| Compound | Symmetry | Theory | Gap slope with pressure [meV/GPa] | Theoretical gap slope with log volume [eV] | Theoretical least direct gap slope with log volume [eV] | Hydrostatic bulk modulus [GPa] |
|---|---|---|---|---|---|---|
| Rb2KYF6 | Fm-3m | r²SCAN | 124 | -4.39 | -4.39 | 35.3 |